Calculated properties

dissociative attachment of a free electron to MoSF3 (gas phase, products MoF3⁻ and S) by r2SCAN-D4//ωB97X-D3(BJ) (remark: not checked against measurements; a ground state's spin is unsure) -> thermochemical threshold energy at 0 K 3.04 eV
gas-phase dissociative ionization e⁻ + SiMe(OEt)3 → SiMe(OEt)2⁺ + OEt + 2 e⁻ by r2SCAN-D4//ωB97X-D3(BJ) (remark: not checked against measurements; a structure keeps a stray imaginary mode) -> thermochemical threshold energy at 0 K 10.73 eV
ionizing collision of an electron with a free CH2Br molecule producing CHBr + H⁺ + 2e by CCSD(T)//ωB97X-D3(BJ) (remark: not checked against measurements; a ground state's spin is unsure; spin-contaminated) -> thermochemical threshold energy at 0 K 17.95 eV
dipolar dissociation (DD) channel e⁻ + SeO(OH)2 → O⁻ + [Se(OH)2]⁺ + e⁻ (gas phase) by r2SCAN-D4//ωB97X-D3(BJ) (remark: not checked against measurements) -> thermochemical threshold energy at 0 K 11.42 eV
gas-phase dissociative ionization e⁻ + AsCl2(NHtBu) → AsCl(NHtBu)⁺ + Cl + 2 e⁻ by ωB97M-V//ωB97X-D3(BJ) (remark: not checked against measurements) -> thermochemical threshold energy at 0 K 10.09 eV
gas-phase dissociative electron attachment e⁻ + SiMe2(SMe) → SiMe(SMe)⁻ + CH3 by PBE0-D3(BJ)//ωB97X-D3(BJ) (remark: not checked against measurements) -> thermochemical threshold energy at 0 K 1.72 eV
gas-phase ion-pair formation e⁻ + SH(OMe) → S(OMe)⁺ + H⁻ + e⁻ by r2SCAN-D4//ωB97X-D3(BJ) (remark: not checked against measurements) -> thermochemical threshold energy at 0 K 11.24 eV
gas-phase dissociative ionization e⁻ + Nb(NtBu)F2 → NbF2 + NtBu⁺ (rearranged) + 2 e⁻ by B2GP-PLYP-D3(BJ)//ωB97X-D3(BJ) (remark: not checked against measurements) -> thermochemical threshold energy at 0 K 11.49 eV
gas-phase ion-pair formation e⁻ + GeH2MeCl → GeH2Cl⁻ + CH3⁺ + e⁻ by ωB97M-V//ωB97X-D3(BJ) (remark: not checked against measurements) -> thermochemical threshold energy at 0 K 10.77 eV
loss of H⁻ from CoH(CO)3 on gas-phase electron attachment to leave neutral Co(CO)3 by ωB97M-V//ωB97X-D3(BJ) (remark: not checked against measurements; unsure, as CCSD(T) disagrees; the double hybrid and the other functionals disagree) -> thermochemical threshold energy at 0 K 1.46 eV
gas-phase DEA channel Al(OH2) + e⁻ → Al⁻ + H2O by r2SCAN-D4//ωB97X-D3(BJ) (remark: not checked against measurements; a structure keeps a stray imaginary mode; the neutral has a lower form) -> thermochemical threshold energy at 0 K -0.22 eV
gas-phase ion-pair formation e⁻ + GaH2(NEt2) → GaH2⁻ + NEt2⁺ (rearranged) + e⁻ by B2GP-PLYP-D3(BJ)//ωB97X-D3(BJ) (remark: not checked against measurements) -> thermochemical threshold energy at 0 K 7.48 eV
the gas-phase dissociative electron attachment e⁻ + B(NH2)3 → B(NH2)2 + NH2⁻ by r2SCAN-D4//ωB97X-D3(BJ) (remark: not checked against measurements) -> thermochemical threshold energy at 0 K 4.48 eV
dipolar dissociation (DD) channel e⁻ + BHCl2 → H⁻ + [BCl2]⁺ + e⁻ (gas phase) by B2GP-PLYP-D3(BJ)//ωB97X-D3(BJ) (remark: not checked against measurements) -> thermochemical threshold energy at 0 K 11.17 eV
dissociative electron ionisation of an isolated RhI(CO)2 molecule into Rh(CO)2⁺, atomic iodine and 2 outgoing electrons by B2GP-PLYP-D3(BJ)//ωB97X-D3(BJ) (remark: not checked against measurements; a ground state's spin is unsure) -> thermochemical threshold energy at 0 K 10.66 eV
gas-phase dissociative electron attachment e⁻ + SiH(OMe)3 → Si(OMe)3⁻ + H by ωB97M-V//ωB97X-D3(BJ) (remark: not checked against measurements) -> thermochemical threshold energy at 0 K 2.64 eV
the gas-phase ion-pair formation e⁻ + SiMe3(NHSiMe3) → SiMe2(NHSiMe3)⁺ + CH3⁻ + e⁻ by ωB97M-V//ωB97X-D3(BJ) (remark: not checked against measurements) -> thermochemical threshold energy at 0 K 9.25 eV
dissociative electron ionisation of an isolated HfF3Cl molecule into HfF2Cl⁺, atomic fluorine and 2 outgoing electrons by ωB97M-V//ωB97X-D3(BJ) (remark: not checked against measurements) -> thermochemical threshold energy at 0 K 14.84 eV
loss of Br⁻ from ZrBr4 on gas-phase electron attachment to leave neutral ZrBr3 by PBE0-D3(BJ)//ωB97X-D3(BJ) (remark: not checked against measurements) -> thermochemical threshold energy at 0 K 0.93 eV
gas-phase dissociative ionization e⁻ + WF5(OSiMe3) → WF5 + OSiMe3⁺ (rearranged) + 2 e⁻ by B2GP-PLYP-D3(BJ)//ωB97X-D3(BJ) (remark: not checked against measurements) -> thermochemical threshold energy at 0 K 10.84 eV
gas-phase ion-pair formation e⁻ + HfMe(NMe2)2 → HfMe(NMe2)⁺ + NMe2⁻ + e⁻ by B2GP-PLYP-D3(BJ)//ωB97X-D3(BJ) (remark: not checked against measurements) -> thermochemical threshold energy at 0 K 9.50 eV
gas-phase ion-pair formation e⁻ + GeCl4(NMe3) → GeCl3(NMe3)⁺ + Cl⁻ + e⁻ by B2GP-PLYP-D3(BJ)//ωB97X-D3(BJ) (remark: not checked against measurements) -> thermochemical threshold energy at 0 K 5.52 eV
gas-phase dissociative ionization e⁻ + SiCl2(thf) → SiCl(thf)⁺ + Cl + 2 e⁻, thf: tetrahydrofuran by ωB97M-V//ωB97X-D3(BJ) (remark: not checked against measurements) -> thermochemical threshold energy at 0 K 10.01 eV
gas-phase ion-pair formation e⁻ + Si(SiMe3)F2 → SiF2⁻ + SiMe3⁺ + e⁻ by CCSD(T)//ωB97X-D3(BJ) (remark: not checked against measurements) -> thermochemical threshold energy at 0 K 7.36 eV
gas-phase dissociative electron attachment e⁻ + AlMe2(SMe) → AlMe(SMe) + CH3⁻ by CCSD(T)//ωB97X-D3(BJ) (remark: not checked against measurements) -> thermochemical threshold energy at 0 K 3.45 eV
ionizing collision of an electron with a free CH2FCH2F molecule producing CH2FCHF + H⁺ + 2e, parent molecule: 1,2-difluoroethane by PBE0-D3(BJ)//ωB97X-D3(BJ) -> thermochemical threshold energy at 0 K 17.65 eV
gas-phase dissociative electron attachment e⁻ + RhMe(CO) → Rh(CO)⁻ + CH3 by B2GP-PLYP-D3(BJ)//ωB97X-D3(BJ) (remark: not checked against measurements) -> thermochemical threshold energy at 0 K 0.76 eV
the gas-phase dissociative electron attachment e⁻ + Hhfac → CF3C(OH)CHCO + CF3⁻, parent molecule: hexafluoroacetylacetone (enol) by B2GP-PLYP-D3(BJ)//ωB97X-D3(BJ) (remark: not checked against measurements) -> thermochemical threshold energy at 0 K 1.99 eV
gas-phase dissociative ionization e⁻ + MgH(iPr) → MgH + iPr⁺ + 2 e⁻ by ωB97M-V//ωB97X-D3(BJ) (remark: not checked against measurements) -> thermochemical threshold energy at 0 K 9.46 eV
gas-phase dissociative ionization e⁻ + TiCl3(NEtMe) → TiCl3⁺ + NEtMe + 2 e⁻ by r2SCAN-D4//ωB97X-D3(BJ) (remark: not checked against measurements) -> thermochemical threshold energy at 0 K 11.85 eV
electron-impact ion-pair formation of Ca⁺ and F⁻ from gas-phase CaF by ωB97M-V//ωB97X-D3(BJ) (remark: not checked against measurements) -> thermochemical threshold energy at 0 K 8.16 eV
gas-phase dissociative ionization e⁻ + SH(OiPr) → SH + OiPr⁺ (rearranged) + 2 e⁻ by B2GP-PLYP-D3(BJ)//ωB97X-D3(BJ) (remark: not checked against measurements) -> thermochemical threshold energy at 0 K 8.14 eV